Crystal; Space group; Theory; Remark; Energy of formation [eV/atom]; measured
HfTi2NbSi8; Amm2; PBEsol; -; -0.62; -
rhombohedral Ti4C3; R-3m; PBE; -; -0.56; -
hexagonal Pd2Ge; P63/mmc; LAK; doubtful: it includes the strain energy of another functional's geometry; -0.29; -
hexagonal B2NP; P-6m2; PET-OMat-S (machine-learned potential); doubtful: it includes the strain energy of another functional's geometry; 0.13; -
monoclinic Au3Sn2Sb2; Cm; AM05; doubtful: it includes the strain energy of another functional's geometry; -0.07; -
Ba2ZrSnO6; P4/mmm; PBE; -; -2.78; -
orthorhombic ordered Hf0.5Zr0.5O2; Cmmm; PBE; doubtful: it includes the strain energy of another functional's geometry; -3.49; -
orthorhombic RbV2O5; Pmmn; r²SCAN+rVV10; doubtful: it includes the strain energy of another functional's geometry; -2.60; -
tetragonal Sn4S2SeTe; I-4m2; MACE-MPA-0 (machine-learned potential); -; -0.36; -
orthorhombic MnRu3; Cmmm; r2SCAN; doubtful: it includes the strain energy of another functional's geometry; 0.31; -
RuAsI; P-6m2; optB88-vdW; doubtful: it includes the strain energy of another functional's geometry; 0.05; -
tetragonal LiH2N; P42/ncm; PBE+D3(BJ); -; -0.56; LiH2N (tetragonal, I-4): formation enthalpy = -182 kJ/mol (298 K)